4H-SiC in P63mc, Cu on C's site, on the 2a site with 4 Si neighbours at a mean 1.89 Å by r2SCAN with HSE06 band edges (remark: a charge may not be stable; such peaks were too low in GaN; this method missed its lab check on levels) -> emission peak energy for radiative electron capture in charge state +2 1.31 eV
In-Ga-Zn oxide (amorphous, 4:2:3 metal atomic ratio), Zn atom (neighbours O at 2.00, 2.02, 2.03 and 2.47 Å; H at 1.66 Å; nearest metal Zn at 3.00 Å; 1.66 Å from the defect) at interstitial H (charge -1; as H on metal; nearest metals Zn at 1.7 Å, In at 2.0 Å, Zn at 2.4 Å, Ga at 3.2 Å and In at 3.2 Å) by LAK on r2SCAN geometries (remark: such values missed their lab check; a learned potential made the glass; usually not the lowest form at this charge) -> C_Q (e²qQ/h) of ⁶⁷Zn 9.5 MHz, EFG tensor asymmetry 0.75
yttrium copper silicide YCu2Si2 in I4/mmm by DFT-r2SCAN (remark: not checked against measurements) -> a-axis Drude plasma energy squared 25.6 eV², ħ²ω_p² (Drude, E ∥ c) 25.6 eV²
bare RuAl (110) substrate, Cl atom (in Cl4Mo; bonded to Mo, and to Ru of the surface; one of 2 alike) of reacted MoCl5 (split into Cl4Mo (on Al and Ru) and Cl (on Al and Ru)), surface concentration Γ = 1.00 nm⁻² by r2SCAN ΔSCF on r2SCAN+rVV10 geometries (remark: not checked against measurements; other products may be lower) -> Cl 2p3/2 binding energy shift relative to Cl bonded to H in gas-phase HCl (work function of the adsorbate-free surface added) -4.14 eV, ΔBE_initial(Cl 2p3/2) vs. Cl bonded to H in HCl(g), with Φ of the adsorbate-free surface added 0.01 eV, screening term in ΔEB(Cl 2p3/2) relative to H-bound Cl in HCl(g), with the adsorbate-free work function φ added to the Fermi-referenced EB -4.15 eV